Computed values

formula  system  theory  remark  result
defect complex of N_O and H near the interface of amorphous Al2O3 on amorphous In3GaZn2O8  2.4 Å into the amorphous In3GaZn2O8 from interface 1  HSE  one site in one model; the passivant doesn't stay bonded at the defect; includes a wider rearrangement of the stack; its depth differs with its charge; this method missed its lab check  defect level (+6/+5) above EV of a-In3GaZn2O8 1.24 eV
nitrogen substituting for oxygen near the interface of amorphous HfO2 on amorphous In3GaZn2O8  0.5 Å into the amorphous HfO2 from interface 1, at a site bonded to 2 Hf + 1 In + 1 Zn  TASK  one site in one model; a metastable level in HSE06; the same calculation in HSE06 missed its lab check  defect level (0/-1) above EV of a-In3GaZn2O8 0.11 eV